Simulation summary

[r2SCAN+rVV10] one Ag adatom on the Ru(0001) surface biaxially compressed by 1.5% (remark: the program warned about an electronic state): nearest-neighbor Ru distance at the lowest-energy site = 2.73 Å, vertical adatom height in the most favourable adsorption site, referenced to the clean surface's outermost atom = 2.24 Å, q_Bader at the most stable adsorption site = 0.06 e, Hirshfeld spin moment (absolute value) of the adsorbed atom at its global-minimum adsorption site = 0.00 Bohr magnetons, energy of the hcp hollow relative to the fcc hollow = 0.000 eV
[r2SCAN+rVV10] single W adatom on a single pseudomorphic layer of Ru on Ir(111) (remark: the program warned about an electronic state; the added element's arrangement is assumed): shortest distance to an Ru atom at the transition state of the lowest-barrier hop = 2.25 Å, z_TS − z_top(clean) for the lowest-barrier hop = 1.68 Å, Bader charge at the saddle point of the lowest-barrier hop = 0.50 e, adatom spin moment magnitude (Hirshfeld) at the lowest-barrier hopping saddle point = 0.00 Bohr magnetons
[DFT-PBEsol] a single Ru adatom on one layer of pseudomorphic Ru on Pt(111) (remark: the added element's arrangement is assumed): shortest distance to an Ru atom at the transition state of the lowest-barrier hop = 2.25 Å, z_TS − z_top(clean) for the lowest-barrier hop = 1.52 Å, Bader charge at the saddle point of the lowest-barrier hop = -0.02 e, adatom spin moment magnitude (Hirshfeld) at the lowest-barrier hopping saddle point = 0.15 Bohr magnetons
[rev-vdW-DF2] a single O adatom on bare RuO2(110): nearest-neighbor Ru distance at the lowest-energy site = 1.71 Å, vertical adatom height in the most favourable adsorption site, referenced to the clean surface's outermost atom = 0.69 Å, q_Bader at the most stable adsorption site = -0.55 e, Hirshfeld spin moment (absolute value) of the adsorbed atom at its global-minimum adsorption site = 0.05 Bohr magnetons